Calculated properties

orthorhombic Ta3Si4As2 (C222)
functional: PET-OMat-S (machine-learned potential)
lowest Γ-point phonon frequency excluding acoustic modes (imaginary reported as negative): 98.33 cm⁻¹

CuPt-ordered GaAlAs2 (R3m)
functional: PBEsol
lowest Γ-point phonon frequency excluding acoustic modes (imaginary reported as negative): 63.09 cm⁻¹

trigonal CaZn2N2 (P-3m1)
functional: PBEsol
lowest Γ-point phonon frequency excluding acoustic modes (imaginary reported as negative): 152.8 cm⁻¹

CdZn5Se3Te3 (P3m1)
functional: PBEsol
lowest Γ-point phonon frequency excluding acoustic modes (imaginary reported as negative): 21.11 cm⁻¹

SnGeO4 (Cmmm), -1.5% uniaxial strain along [010]
functional: rigid-ion Morse (force field)
lowest Γ-point phonon frequency excluding acoustic modes (imaginary reported as negative): 174.7 cm⁻¹

hexagonal YAg2 (P6/mmm)
functional: PBEsol
remark: doubtful
lowest Γ-point phonon frequency excluding acoustic modes (imaginary reported as negative): 69.63 cm⁻¹

HfZrN2 (P4/mmm)
functional: PBE
lowest Γ-point phonon frequency excluding acoustic modes (imaginary reported as negative): 171.7 cm⁻¹

zinc-blende GaAs (F-43m), -3% biaxial strain in the (001) plane
functional: LDA
lowest Γ-point phonon frequency excluding acoustic modes (imaginary reported as negative): 278.2 cm⁻¹

tetragonal Cd5Se4Te (I-4m2)
functional: Stillinger-Weber (force field)
lowest Γ-point phonon frequency excluding acoustic modes (imaginary reported as negative): 49.13 cm⁻¹

TaNbMo3 (Cm)
functional: PET-MAD-S 1.6 (machine-learned potential)
lowest Γ-point phonon frequency excluding acoustic modes (imaginary reported as negative): 131.9 cm⁻¹

NbWMo2Se8 (Pmm2)
functional: GFN1-xTB (tight binding)
lowest Γ-point phonon frequency excluding acoustic modes (imaginary reported as negative): 15.77 cm⁻¹

orthorhombic HYO2 (Pmn21)
functional: PBEsol
lowest Γ-point phonon frequency excluding acoustic modes (imaginary reported as negative): 113.6 cm⁻¹
average ε_∞: 3.710
zero-frequency electronic refractive index (directional average): 1.926

C (Fd-3m), +4.5% uniaxial strain along [001]
functional: PBE
lowest Γ-point phonon frequency excluding acoustic modes (imaginary reported as negative): 1216 cm⁻¹
average ε_∞: 5.942
zero-frequency electronic refractive index (directional average): 2.438
birefringence n_∥ − n_⊥ relative to the optic axis: 0.118
measured: unstrained C (diamond, Fd-3m): electronic permittivity = 5.66, refractive index = 2.42 (visible light); unstrained C (graphite, P63/mmc): size of the birefringence = 0.5 (single crystal)

rhombohedral H2NbSbO6 (R-3)
functional: SevenNet-0 (machine-learned potential)
lowest Γ-point phonon frequency excluding acoustic modes (imaginary reported as negative): -1576 cm⁻¹

hexagonal molybdenum phosphide
functional: PET-OMAD-S (machine-learned potential)
lowest Γ-point phonon frequency excluding acoustic modes (imaginary reported as negative): 394.6 cm⁻¹

rhombohedral SiGe (R-3m), -1.5% biaxial strain in the (11-20) plane, other dimensions held
functional: PBEsol
lowest Γ-point phonon frequency excluding acoustic modes (imaginary reported as negative): 69.24 cm⁻¹

hexagonal WMoS2Se2 (P-6m2), -1.5% biaxial strain in the (0001) plane
functional: PBE+D3(BJ)
lowest Γ-point phonon frequency excluding acoustic modes (imaginary reported as negative): 31.22 cm⁻¹
average ε_∞: 13.05
zero-frequency electronic refractive index (directional average): 3.613

TiSi (Cmmm), +1% uniaxial strain along [001]
functional: PET-OMat-S (machine-learned potential)
lowest Γ-point phonon frequency excluding acoustic modes (imaginary reported as negative): 140.9 cm⁻¹

trigonal YScAlN3 (P3m1)
functional: PET-OMAD-S+D3(BJ) (machine-learned potential)
lowest Γ-point phonon frequency excluding acoustic modes (imaginary reported as negative): 149.4 cm⁻¹

tetragonal niobium phosphide (NbP) (I41md), +1% biaxial strain in the (001) plane, other dimensions held
functional: PBEsol
lowest Γ-point phonon frequency excluding acoustic modes (imaginary reported as negative): 176.6 cm⁻¹

hexagonal Hf4InAlC2 (P-6m2)
functional: PET-OMat-S (machine-learned potential)
lowest Γ-point phonon frequency excluding acoustic modes (imaginary reported as negative): 45.98 cm⁻¹

SiP2O7 (P63/m), +3% biaxial strain in the (0001) plane
functional: SevenNet-0 (machine-learned potential)
lowest Γ-point phonon frequency excluding acoustic modes (imaginary reported as negative): 65.26 cm⁻¹

HfGeO4 (I41md), on the lattice of HfSnO4
functional: PBE
lowest Γ-point phonon frequency excluding acoustic modes (imaginary reported as negative): -167.9 cm⁻¹

rhombohedral Pb2SSe (R-3m)
functional: PBE
lowest Γ-point phonon frequency excluding acoustic modes (imaginary reported as negative): 34.61 cm⁻¹